Crystal  Symmetry  Case  Theory  Remark  Result
beta-gallia  C2/m  Ti-on-Ga substitution (TiGa), Ga site, CN = 6 (O), d_avg = 2.00 Å, M = 0 μB (q = +1), 1 μB (q = 0)  r2SCAN meta-GGA  the host also self-traps holes; from an extrapolated curve; such barriers missed their lab check, and real ones can be far lower  hole capture barrier from Marcus theory (initial charge state 0) 1.31 eV
amorphous phase of In-Ga-Zn-O with 5:1:6 cation stoichiometry  -  In atom (bonded to 4 O; to 5 O without the defect; 2.37 Å from the defect) at an O vacancy (charge 0; the missing O was bonded to 2 In and 1 Ga; nearest metals In at 1.6 Å, Ga at 1.7 Å, In at 2.4 Å, Zn at 3.3 Å and In at 3.6 Å)  r2SCAN meta-GGA  such values missed their lab check, which had only other elements; a learned potential made the glass; it may ionize in a larger cell  QCC C_Q for In-115 -226 MHz; electric-field-gradient (EFG) asymmetry η 0.14
alpha-quartz silicon dioxide  -  defect pair of an Al-on-Si substitution and a S-on-O substitution (AlSi–SO), charge +2, spin 1/2, about C1 symmetry, nucleus: O with 1 S at 1.58 Å and 1 Si at 1.74 Å, 1.58 Å from the atom with the most spin  r²SCAN on HSE06 geometries  -  ¹⁷O quadrupole coupling constant -9.75 MHz; Voronoi atomic spin population ρ 0.170 electrons
wurtzite GaN  P63mc  Ir on Ga's site, charge +1, spin 1/2, about Cs symmetry, nucleus: N with 1 Ir at 1.97 Å and 3 Ga at 1.98 to 1.99 Å, 1.97 Å from the atom with the most spin  HSE06 hybrid DFT  -  smallest-magnitude principal value of the ¹⁴N hyperfine tensor -1.69 MHz; ¹⁴N HFC principal value A_ii (second largest in magnitude) -3.46 MHz; largest-magnitude principal value of the ¹⁴N hyperfine tensor 6.47 MHz; part of the ¹⁴N hyperfine constant a_iso due to core-electron spin polarization -2.21 MHz
wurtzite Zn0.67Mg0.33O with Sc on 8.33% of the cation sites and compensating vacancies on 4.17% of the cation sites  -  stress-free, one quasi-random Zn26Mg16Sc4O48 cell, lowest unconstrained path found for polarization reversal in 48 formula units  HSE06 on r²SCAN+rVV10 geometries  -  theoretical band gap (at the transition state) 3.25 eV
amorphous phase of In-Ga-Zn-O with 5:1:3 cation stoichiometry  -  O atom (bonded to 2 In, 1 Ga and 1 Zn; 3.23 Å from the defect) at interstitial H (charge -1; as H on metal; nearest metals In at 1.8 Å, In at 1.9 Å, Zn at 2.8 Å, Ga at 2.9 Å and Zn at 3.2 Å)  LAK on r²SCAN geometries  such values missed their lab check; a learned potential made the glass; usually not the lowest form at this charge  ¹⁷O QCC (C_Q) 2.23 MHz
interstitial F in a stack of amorphous Al2O3 between Ru(0001) electrodes  -  3.5 Å inside the electrode from interface 2, 10.5×10¹³ per cm²  r2SCAN meta-GGA  one site in one model; not checked against measurements  formation energy at the metal gate Fermi level, chemical potential from F2 molecules 2.66 eV
titanium silicocarbide  P63/mmc  Au-on-Si substitution (AuSi)  r2SCAN meta-GGA  -  partial charge on gold from Bader analysis -1.39 e; Au site moment, m(Au) 0 Bohr magnetons; relaxation volume 6.6 Å^3; shortest Au-Ti interatomic distance 2.76 Å; shortest Au-Si interatomic distance 2.96 Å
heavily doped InGaZnO4 (R3m) in which 1.4×10²¹ cerium atoms per cm³ replace 11.1% of the indium atoms  -  host crystal with unmixed Ga and Zn layers at its undoped r2SCAN lattice constants, regularly spaced neutral dopants, without spin-orbit effects  HSE06 on r²SCAN geometries  not checked against measurements  electron–dopant scattering potential (rms matrix element × cell volume) for states 0.73 Å⁻¹ apart and 1.51 eV from the band edge 30 eV Å³
bond scission in adsorbed NHNH to give 2 NH* on Ir(100)  -  -  optB88-vdW//rev-vdW-DF2  not checked against measurements  surface reaction energy ΔE, each adsorbate in its own cell -0.51 eV
amorphous oxide of In and Zn in the atomic ratio 1:3  -  Zn atom (bonded to 4 O and 1 H; to 5 O without the defect; 2.13 Å from the defect) at interstitial H (charge -1; as H on metal; nearest metals Zn at 1.5 Å, Zn at 1.8 Å, Zn at 2.1 Å, Zn at 2.7 Å and Zn at 3.1 Å)  LAK on r²SCAN geometries  such values missed their lab check; a learned potential made the glass; usually not the lowest form at this charge; the sign means little, as η is near 1  ⁶⁷Zn C_Q 25.2 MHz
θ-Al2O3  C2/m  F on O's site next to interstitial H, charge -1, spin 1/2, on the O site with 3 Al at a mean 1.83 Å, about C1 symmetry  PBEsol on HSE06 geometries  this charge is never the stable one  net spin magnetization summed over all Al sites 0.55 electrons; net spin magnetization summed over all F sites 0.06 electrons; net spin magnetization summed over all H sites 0.03 electrons; net spin magnetization summed over all O sites 0.36 electrons
rutile GeO2 with 0.9 substitutions per nm² (2 Cl for one O) on its originally clean (110) facet  -  1.07 nm² surface cell  r²SCAN+rVV10  sensitive to the slab's thickness  E_VBM − E_vac for the upper half of the slab -8.01 eV; LUMO level of the upper half of the slab relative to vacuum -5.94 eV
dissociation of adsorbed N(CH3)2 into adsorbed CH3NCH2 and H on the O-covered, Si-terminated Mo3Si(110) surface (11.8 O nm⁻²)  -  surface cell area 1.35 nm²  optB88-vdW//rev-vdW-DF2  the same calculation in rev-vdW-DF2 missed its lab check on clean surfaces' barriers; the layer has a lower arrangement that the search missed; the surface itself rearranges  transition-state energy relative to that on the clean surface, both referenced to the gas phase -0.45 eV
h-boron nitride  -  defect pair of a Si-on-B substitution and H at an interstitial site (Si_B–H_i), at the measured lattice, charge +1, spin 1/2, about Cs symmetry, nucleus: Si with 3 N at 1.69 to 1.80 Å, part of the defect and with the most spin  HSE06 hybrid DFT  this charge is never the stable one  Voronoi atomic spin population ρ 0.578 electrons; s-orbital spin population in the atom's PAW sphere 0.109 electrons; net p-electron spin within the atom's projector augmented-wave sphere 0.183 electrons; N_d↑ − N_d↓ in the atom's PAW sphere 0.008 electrons
gaseous SiF4(PMe3)  -  name: tetrafluoro(trimethylphosphine)silicon  G0W0@ωB97X-D3(BJ)//ωB97X-D3(BJ)  -  binding energy of occupied level 13, counted from the highest, with levels of like energy grouped 18.9 eV; binding energy of occupied level 14, counted from the highest, with levels of like energy grouped 19.6 eV
gas-phase dissociative ionization e⁻ + VCl3(NEt2) → VCl2(NEt2) + Cl⁺ + 2 e⁻  -  -  ωB97M-V//ωB97X-D3(BJ)  not checked against measurements; a structure keeps a stray imaginary mode  0 K thermochemical limit for the reaction 16.12 eV
diamond (carbon)  -  Ni on a lattice site (NiC), charge -2, spin 1, about C3v symmetry, nucleus: C with 4 C at 1.53 to 1.55 Å, 3.92 Å from the atom with the most spin, mean of 6 alike  PBEsol on HSE06 geometries  -  ¹³C Fermi contact term a 14.7 MHz; dipolar ¹³C hyperfine coupling constant T (A∥ = a_iso + 2T) 1.38 MHz; Voronoi atomic spin population ρ 0.022 electrons
nickel replacing one silicon atom in the outermost layer of the (0001) surface of Ti5Si3 terminated by silicon and titanium  -  -  BEEF-vdW on rescaled rev-vdW-DF2 geometries  the same calculation in rev-vdW-DF2 missed its lab check on pure metals  Ni-for-Si replacement energy (reference states: ferromagnetic solid for Ni, elemental solid for Si) 1.38 eV; energy change on moving the impurity to this site from an equivalent site 5.1 Å below the surface -0.24 eV
amorphous In-Ga-Zn oxide (In:Ga:Zn = 1:1:4)  -  nearest metal to an H on metal at an O vacancy holding one H (charge +1)  HSE06 ΔSCF on r²SCAN geometries  not checked against measurements; a learned potential made the glass; without the cell's charged background, about 0.2 eV higher per unit of positive charge; some sites include a lasting rearrangement of the glass  Ga 2p core-level shift (CLS) averaged over 8 Ga sites and referenced to the mean Ga binding energy in the defect-free film 0.38 eV; minimum Ga 2p core-level binding-energy shift over 8 Ga sites (relative to the Ga mean in the defect-free film) 0.11 eV; highest Ga 2p core-level shift among 8 Ga sites, relative to the mean Ga 2p binding energy of the defect-free film 0.65 eV; Zn 2p core-level shift (CLS) averaged over 9 Zn sites and referenced to the mean Zn binding energy in the defect-free film 0.48 eV; minimum Zn 2p core-level binding-energy shift over 9 Zn sites (relative to the Zn mean in the defect-free film) 0.13 eV; highest Zn 2p core-level shift among 9 Zn sites, relative to the mean Zn 2p binding energy of the defect-free film 1.04 eV
diffusion of the pair of substitutional Sn and a vacancy on Si sites along the Σ11 (113)[1-10] symmetric tilt grain boundary in fluorite NiSi2  -  -  RPBE  not checked against measurements  segregation energy relative to the same defect in bulk NiSi2 (negative = favourable) -1.53 eV
monoclinic (P21/c) HfO2 with Lu on 6.25% of the cation sites and compensating vacancies on 1.56% of the O sites  -  clamped to the polar phase's (111) plane at -2% biaxial strain, in its own lowest orientation, one quasi-random Hf30Lu2O63 cell  r2SCAN meta-GGA  not checked against measurements; the monoclinic phase is strongly distorted  theoretical band gap (counting any defect levels) 4.15 eV
diffusion of the Si self-interstitial along the Σ5 (310)[001] symmetric tilt grain boundary in fluorite CoSi2  -  -  r2SCAN meta-GGA  not checked against measurements; the defect's lowest form includes an antisite, and might come apart; a path might leave an antisite behind; may depend on the cell's width  lowest-direction migration energy relative to bulk -1.64 eV; migration barrier in the easiest direction minus the bulk's, plus the segregation energy -2.83 eV
Si-N hydrolysis step in acidic wet etching of SiCN (modeled by the SiF3-NHCH3 cluster) with aqueous H3O⁺  -  3 additional explicit water molecules, 1 M etchant, associative mechanism  PBE0-D3(BJ)/SMD//B3LYP-D4  this method missed its lab check; probably too high, as the hydronium must stay beside the bond  G_rel of the product complex (25 °C, reference: infinitely separated reactants) -68.4 kJ mol⁻¹